Calculated properties

Task: estimate the PET-OMat-S (machine-learned potential) result for rhombohedral SiO2 (silica) in R32, No. 155.
Answer: bulk modulus 65 GPa
In experiments on SiO2 (amorphous, fused silica), the bulk modulus is 37 GPa (approximate value).

Task: estimate the PBEsol result for rhombohedral Al2NP in R3m, No. 160.
Answer: bulk modulus 113 GPa

Task: estimate the MACE-MPA-0 (machine-learned potential) result for orthorhombic Ag2CdSiSe4 in Aem2, No. 39.
Answer: bulk modulus 43 GPa

Task: estimate the SevenNet-l3i5 (machine-learned potential) result for trigonal TaMoN2 in P-3m1, No. 164.
Answer: bulk modulus 237 GPa